We ran DFT-PBEsol on ordered Sr<sub>0.5</sub>Ca<sub>0.5</sub>F<sub>2</sub> (P4/mmm, no. 123) (-2% isotropic strain within the (001) plane) and found that its effective mass of electrons is 0.57 m_0.

When RbNiO<sub>6</sub>I (P312, no. 149) (at 6 GPa) is calculated with TASK, the effective mass of electrons is 2.82 m_0.